1. Ge(001)-(2×1):H surface, apart from the reacting sites, reaction GeH3Cl(g) → GeH3* + Cl* (dissociative adsorption) at the two atoms of one dimer (bare Ge and bare Ge), A = 2.56 nm² per surface cell: transition-state theory on HSE06-D3(BJ)//r2SCAN+rVV10 with a ωB97M-V cluster correction (remark: r2SCAN+rVV10 missed its lab check on barriers) lg(r/s⁻¹) per free surface site, gas → TS, 1 Torr, 300 °C 2.3, lg(r/s⁻¹) per free surface site, gas → TS, 1 Torr, 400 °C 2.2, lg(r/s⁻¹) per free surface site, gas → TS, 1 Torr, 500 °C 2.2, log10 of the rate constant in s⁻¹ from the adsorbed state at 300 °C 6.9, log10 of the rate constant in s⁻¹ from the adsorbed state at 400 °C 7.7, log10 of the rate constant in s⁻¹ from the adsorbed state at 500 °C 8.3